Q: What does LDA give for trigonal Ge2 Pd3 Pt2 Si3 (P3m1, #156) (at 10 GPa)?
A: The calculated band gap is 0.00 eV.

Task: estimate the PBE result for tetragonal Au1 Br4 Na3 (I4/mmm, #139).
Answer: volume 26.7 Å³/atom

Task: estimate the r2SCAN result for monoclinic ordered Hf0.5Ti0.5O2 (Pc, #7).
Answer: calculated band gap 3.56 eV
As measured, Hf0.5Ti0.5O2 (orthorhombic, Pbcn) has an optical gap of 3.42 eV (film, as deposited, indirect allowed transition, XPS Hf:Ti 0.48:0.52, optical absorption).

Task: estimate the PBE result for monoclinic In2 Ni3 Sn2 (C2/m, #12).
Answer: density of states within about 0.2 eV of the Fermi level 0.603 states/eV per atom

Q: What does PBE give for RhCo (P-3m1)?
A: The volume is 12.8 Å³/atom.

Q: What does PET-OMat-S+D3(BJ) (machine-learned potential) give for hexagonal ordered W0.25Mo0.75S2 (P-6m2, #187)?
A: The shear modulus (Hill average) is 36.82 GPa, the Young's modulus (Hill average) is 91.34 GPa, the elastic constant C11 is 217.7 GPa, the elastic constant C12 is 53.45 GPa, the elastic constant C13 is 10.97 GPa and the elastic constant C33 is 59.02 GPa.

Task: estimate the r2SCAN result for langasite-type Sr3Ga3Si2TaO14.
Answer: energy of formation -2.93 eV/atom

Task: estimate the PBE result for orthorhombic Ba2 O6 Ti1 Zr1 (Pmm2, #25).
Answer: calculated smallest direct gap 2.735 eV